Calculated properties

compound, symmetry, system, theory, density of states within about 0.4 eV of the Fermi level [states/eV per atom]
NiY2Si2, C2/m, -, rVV10, 0.661
CuPt3Ca2, R-3m, "Li on the Cu site (Li_Cu), site fraction 1/4", r2SCAN, 0.451